Computed values

## YZr (space group Cmcm)
r2SCAN meta-GGA results
absorption of a small sphere in water (400 to 700 nm): 14 μm²/μm³
absorption of a small sphere in water (700 to 1350 nm): 4.0 μm²/μm³

## YMoRu (space group Imma)
r2SCAN meta-GGA results
field gradient Vzz (Y): 3.46 ×10²¹ V/m²
field gradient's asymmetry (Y): 0.82
field gradient Vzz (Mo): 4.55 ×10²¹ V/m²
field gradient's asymmetry (Mo): 0.67
quadrupole coupling size (Mo): 2.42 MHz
highest NQR line (Mo): 0.676 MHz

## Ba2Rh3IrSn4 (space group P-4m2)
r2SCAN meta-GGA results
width of hyperbolic range: 0.00 eV
mean interband ε2 from 800 to 2500 nm: 39

## Ru2WAl (space group P4/mmm)
r2SCAN meta-GGA results
states at the Fermi level: 0.52 per eV per atom

## C14H18BrNOS (space group P21)
r²SCAN+rVV10 results
electron mass (along b): 0.87 m_e

## FrICl2 (space group R-3m)
r²SCAN+rVV10 results
electron density of states mass: 2.4 m_e
effective density of conduction states at 300 K: 9.3e+19 per cm³
distance to the next conduction band: 3.25 eV
hole mass: 1.7 m_e
hole density of states mass: 4.2 m_e
effective density of valence states at 300 K: 2.2e+20 per cm³

## SiO2 (space group Pmmn)
r2SCAN meta-GGA results
nearest neighbours (Si–O): 1.60 Å

## YBi3Cr4O12 (space group Pm)
r²SCAN+U results
bulk over shear modulus: 2.11
longitudinal sound speed: 6.27 km/s
transverse sound speed: 3.38 km/s
mean sound speed: 3.77 km/s
Debye temperature: 497 K
minimum lattice thermal conductivity: 1.4 W/(m K)